First-principles data

## Li2TaNbO6 (R-3)
r²SCAN results
remark: doubtful: it includes the strain energy of another functional's geometry
formation energy from the elements: -2.90 eV atom⁻¹